DFT results

When Sr₂FeTaO₆ (space group P4/mmm, tetragonal) (under +6.75% shear between [100] and [001]) is calculated with GGA-PBEsol, the density of states within about 0.2 eV of the Fermi level is 0.265 states/eV per atom, the spin polarisation near the Fermi level is -42.66 %, the largest spin moment on one atom is 3.035 μB, the energy relative to the unstrained cell is 14.75 meV/atom and the shear stress is 5.702 GPa.